Simulation summary

Calculations on FePtSb (P-62m) with SevenNet-l3i5 (machine-learned potential) yield an E_f of 0.02 eV atom⁻¹.
With AM05, we obtain for VSnS4 (Cmmm) an E_f of -0.42 eV atom⁻¹.
With vdW-DF-cx, we obtain for Al2NP (R3m) an E_f of -0.78 eV atom⁻¹.
With MACE-MPA-0 (machine-learned potential), we obtain for MgLaLuO4 (I4mm) an E_f of -3.25 eV atom⁻¹.
Calculations on ScNbO4 (P-4m2) with MS2 (remark: doubtful: it includes the strain energy of another functional's geometry) yield an E_f of -3.03 eV atom⁻¹.
Calculations on GeSe (P63/mmc) with DFT-LDA yield an E_f of -0.17 eV atom⁻¹. As measured, GeSe (Pnma) has a formation enthalpy of -0.26066 eV/atom (298.15 K).
With GGA-PBE, we obtain for ScInGaAlN4 (P1) (P1 chemical order, 67% hetero-pairs) an E_f of -0.80 eV atom⁻¹.
Calculations on RuCo2Ni (P3m1) with GGA-PBEsol yield an E_f of 0.12 eV atom⁻¹.